Simulation summary

Compound; Space group; System; Method; Remark; Result
C2H2_ads on rhodium (211); -; -; rev-vdW-DF2; this method missed its lab check; "adsorption energy (negative if bound) -3.15 eV; formation energy (against CH4(g) and H2(g)) 1.35 eV"
polar orthorhombic hafnium oxide; No. 29; Al at an interstitial site; DD-RSH-CAM; "a lower state may be missing; a further charge may be stable; this method missed its lab check"; "highest stable charge 3 e; lowest stable charge -1 e"
Co(0001) with 4.8 Br/nm² on the terrace; -; etch step *CoBr + *Br → CoBr2(g) (the Co is an adatom, and takes Br from the terrace), cell area 0.84 nm²; rev-vdW-DF2//r²SCAN+rVV10; "not checked against measurements; the open-shell product is less sure"; "reaction energy (to the separated products) 3.07 eV; desorption energy of the gaseous product (from its lowest adsorbed form found) 3.35 eV"
gas-phase ion-pair formation e⁻ + Ni(CO)3(PMe3) → Ni(CO)3⁻ + PMe3⁺ + e⁻; -; -; ωB97M-V//ωB97X-D3(BJ); "not checked against measurements; the double hybrid and the other functionals disagree"; thermochemical threshold energy at 0 K 8.21 eV
gaseous MoCl3(NH2)2; -; -; PBE0-D3(BJ); -; "dipole moment 1.97 D; HOMO energy -7.28 eV; calculated HOMO-LUMO gap 2.99 eV; zero-point energy 149.4 kJ/mol; standard entropy at 298 K 400 J/(mol K); harmonic wavenumber of the strongest infrared band 489 cm-1"
gaseous RuCl(CO)3⁺; -; singlet, cation of: tricarbonylchlororuthenium; ωB97X-D3(BJ); -; "zero-point energy 0.747 eV; lowest harmonic wavenumber 58 cm-1; highest harmonic wavenumber 2301 cm-1"
amorphous InGaZnO4 of low density (5.24 g/cm³); -; Zn atom (bonded to 4 O at 1.88 to 2.07 Å), defect-free, quenched sample 4; HSE06 on r²SCAN geometries; "such values missed their lab check; a learned potential made the glass"; quadrupole coupling C_Q of ⁶⁷Zn -30.8 MHz
aqueous half-reaction [Sn(HPO4)(OH)4(H2O)]²⁻ + 2 H⁺ + 2 e⁻ ⇌ [Sn(HPO4)(OH)2]²⁻ + 3 H2O; -; ligand, in any protonation state: phosphate; r²SCAN-D4/SMD//B3LYP-D4 with 12 explicit outer waters; the method's mean absolute error on like measurements is 0.30 V; standard reduction potential vs SHE 0.01 V
indium phosphide; -; substitutional F impurity at the P site, charge-neutral defect, F relaxed from the lattice site to an interstitial-like position next to a vacancy; r²SCAN; rough, as an atom is too loosely held to be harmonic; "stretching force constant between F and In (the 2 nearest In among the neighbors of F and of its starting site) 3.9 eV/Å²; stretching force constant between F and In (the 3rd nearest In among the neighbors of F and of its starting site) -0.2 eV/Å²; stretching force constant between F and In (the 4th nearest In among the neighbors of F and of its starting site) -0.2 eV/Å²"
copper in place of an ruthenium atom in amorphous Ru37Ta37N26; -; averaged over sites; RPBE on r²SCAN geometries; "not checked against measurements; a learned potential made the glass; only 1 site gave a value; sites were chosen for an easy hop of the host's atom"; "binding energy to a neighbouring Ru vacancy (positive if they attract) 0.20 eV; activation energy of the vacancy hop relative to Ru's own (barrier difference less binding) -1.07 eV"
amorphous Ga-Zn oxide (Ga:Zn = 1:1); -; "Ga atom (bonded to 4 O; 3.68 Å from the defect) at an O vacancy (charge 0; the missing O was bonded to 1 Ga and 2 Zn; nearest metals Ga at 1.4 Å, Zn at 1.6 Å, Zn at 2.2 Å, Ga at 3.1 Å and Ga at 3.5 Å)"; LAK on r²SCAN geometries; "such values missed their lab check; a learned potential made the glass"; quadrupole coupling C_Q of ⁷¹Ga -22.9 MHz
wurtzite CdS; P63mc; interstitial Cu; DD-RSH-CAM + a hydrogenic model with r²SCAN's band mass; "a lower state may be missing; less sure for a partly filled d or f shell; this method missed its lab check"; "transition level above valence band (+1/0) 2.78 eV; transition level below conduction band (+1/0) 0.03 eV"
a free-standing (011) film of 8 cation layers cut from polar orthorhombic (Pca21) Hf0.5Zr0.5O2; -; polar axis c, Hf and Zr in alternate planes, with 3 H2O taken up on each face per 37 Å² cell; one-shot HSE06 on r²SCAN+rVV10 orbitals and geometries; not checked against measurements; energy of the crystal that it was cut from relative to the bulk monoclinic (P21/c) phase 66.1 meV per cation
amorphous In-Ga-Zn oxide (In:Ga:Zn = 5:1:6); -; "O atom (bonded to 1 In and 3 Zn; 3.05 Å from the defect) at an O vacancy (charge 0; the missing O was bonded to 1 In, 1 Ga and 2 Zn; nearest metals Ga at 1.7 Å, In at 1.8 Å, Zn at 1.9 Å, Zn at 2.8 Å and Zn at 2.9 Å)"; r²SCAN; "such values missed their lab check; a learned potential made the glass"; "quadrupole coupling C_Q of ¹⁷O 1.49 MHz; field-gradient asymmetry η 0.04"
4H-SiC; P63mc; P on Si's site next to interstitial O, 4H polytype, charge 0, spin 1/2, on the hexagonal site of Si, about Cs symmetry, nucleus: C with 1 P at 1.83 Å and 3 Si at 1.84 to 1.90 Å, 1.83 Å from the atom with the most spin; HSE06; this charge is never the stable one; "isotropic ¹³C hyperfine coupling a 65.8 MHz; axial ¹³C hyperfine coupling b (A∥ = a + 2b) 5.94 MHz; net spin on the atom (in its Voronoi cell) 0.072 electrons; net s spin on the atom (in its PAW sphere) 0.010 electrons; net p spin on the atom (in its PAW sphere) 0.029 electrons"
polar Pca2₁ ZrO2 with cation-site fractions of 12.5% Al and 12.5% Nb; -; σ = 0, single SQS configuration, Zr24Al4Nb4O64; r²SCAN+rVV10; -; "volume per cation site 33.29 Å³; mean polar displacement of the anions from their fluorite sites 0.206 Å"
hafnium nitride; No. 225; Ag interstitial migration; r²SCAN; -; "Bader charge of Ag (at the transition state) 0.10 e; magnetic moment of Ag (at the transition state) 0.0 μB; relaxation volume (at the transition state) 27.2 Å³; shortest Ag-N distance (at the transition state) 1.97 Å; shortest Ag-Hf distance (at the transition state) 2.29 Å"
1,2,4-triazole adsorbed on Mo(110), with half a layer of O in threefold hollows (2×1); -; coverage 0.89 per nm², intact; r²SCAN+rVV10; -; "deformation energy of the surface 0.26 eV; deformation energy of the adsorbate 0.05 eV; interaction energy of the deformed adsorbate and surface -1.69 eV; nonlocal dispersion term of the adsorption energy -0.37 eV"
MgAlSi; No. 62; -; HSE06; not checked against measurements; "ballistic conductance per area (across the (001) plane) 0.570 ×10¹⁵ S/m²; ballistic conductance per area (across the (100) plane) 0.277 ×10¹⁵ S/m²; ballistic conductance per area (across the (010) plane) 0.651 ×10¹⁵ S/m²; ballistic conductance per area (across the (110) plane) 0.576 ×10¹⁵ S/m²; ballistic conductance per area (across the (101) plane) 0.413 ×10¹⁵ S/m²; ballistic conductance per area (across the (011) plane) 0.618 ×10¹⁵ S/m²"
graphene-supported In_6 cluster; -; no chemical reaction with the support; PBEsol; the same calculation in r2SCAN+rVV10 missed its lab check; energy of the heaped or upright form less the flat-lying form -0.39 eV
gas-phase dissociative ionization e⁻ + Ir(thd)(CO)2 → Ir(CO)2⁺ + thd + 2 e⁻; -; thd: 2,2,6,6-tetramethyl-3,5-heptanedionato; PBE0-D3(BJ)//ωB97X-D3(BJ); "not checked against measurements; a ground state's spin is unsure"; thermochemical threshold energy at 0 K 13.10 eV
polar orthorhombic (Pca21) HfO2 with Ce on 6.25% of the cation sites; -; (111) film at -2% biaxial strain, one quasi-random Hf30Ce2O64 cell, single domain, axis 1 the long one and 3 along the polarization as counted from fluorite; LDA; not checked against measurements; piezoelectric constant d33,f of a clamped film (along its normal) -2.74 pm/V
zinc blende boron arsenide; -; substitutional Sn impurity at the As site, net charge -1 e; r²SCAN; -; "distance from Sn to B (the 4 nearest B) 2.21 Å; stretching force constant between Sn and B (the 4 nearest B) 9.5 eV/Å²"
layered hexagonal phase of GaN containing magnesium at 8.33% and zirconium at 8.33% of the cation sites, constrained to stay flat; -; σ = 0, single SQS configuration, Ga40Mg4Zr4N48; PBEsol; not checked against measurements; energy relative to the wurtzite phase 319.5 meV per formula unit
h-boron nitride; -; Fe at an interstitial site; r²SCAN+rVV10 with HSE06 band edges; a lower state may be missing; highest stable charge 2 e
amorphous In-Ga-Zn-O (In:Ga:Zn = 1:1:2); -; "Zn atom (bonded to 4 O; 3.78 Å from the defect) at an O vacancy holding one H (charge -1; as H on metal; the missing O was bonded to 1 In, 1 Ga and 2 Zn; nearest metals In at 1.7 Å, In at 2.1 Å, Zn at 2.2 Å, Ga at 2.7 Å and Zn at 3.2 Å)"; HSE06 on r²SCAN geometries; "such values missed their lab check; a learned potential made the glass; metals trap two of the electrons, and in HSE06 such forms are almost never as stable as charge +1; includes a lasting rearrangement of the glass"; quadrupole coupling C_Q of ⁶⁷Zn -25.5 MHz
gas-phase dissociative ionization e⁻ + 4-MeOC6H4NH2 → C6H6NO (SMILES Nc1ccc([O])cc1) + CH3⁺ + 2 e⁻; -; parent molecule: 4-methoxyaniline; ωB97M-V//ωB97X-D3(BJ); -; thermochemical threshold energy at 0 K 12.14 eV
an isolated pair of neutral C and Nb atoms; -; lowest electronic state found, classical scattering by the repulsive part of the potential, by centre-of-mass energy; scalar-relativistic PBE0; not checked against measurements; "momentum-transfer cross section (at 100 eV) 2.41 Å²; momentum-transfer cross section (at 300 eV) 1.44 Å²; momentum-transfer cross section (at 1000 eV) 0.673 Å²; momentum-transfer cross section (at 3000 eV) 0.293 Å²"
α-alumina; -; W at an interstitial site, charge +1, spin 1/2, about Ci symmetry, nucleus: Al with 6 O at 1.83 to 2.01 Å, 2.86 Å from the atom with the most spin, mean of 2 alike; HSE06; the isotropic part lacks core polarization; "isotropic ²⁷Al hyperfine coupling a 7.40 MHz; axial ²⁷Al hyperfine coupling b (A∥ = a + 2b) 0.52 MHz"
the gas-phase dissociative electron attachment e⁻ + Al(dmae) → Al + dmae⁻; -; dmae: 2-dimethylaminoethoxo; CCSD(T)//ωB97X-D3(BJ); not checked against measurements; thermochemical threshold energy at 0 K 3.55 eV
isolated system of one neutral beryllium atom and one neutral mercury atom; -; CM-frame energies, classical scattering off the repulsive wall of the lowest electronic state found; scalar-relativistic ωB97M-V; not checked against measurements; "momentum-transfer cross section (at 100 eV) 2.63 Å²; momentum-transfer cross section (at 300 eV) 1.47 Å²; momentum-transfer cross section (at 1000 eV) 0.671 Å²; momentum-transfer cross section (at 3000 eV) 0.295 Å²"
gaseous OsO2F2⁺; -; doublet, cation of: difluorodioxoosmium; ωB97X-D3(BJ); -; "Hirshfeld charge on the Os atom 1.18 e; Hirshfeld charge on each O atom -0.04 e; Hirshfeld charge on each F atom -0.05 e; Hirshfeld spin population on the Os atom 0.64; Hirshfeld spin population on each O atom 0.06; Hirshfeld spin population on each F atom 0.12"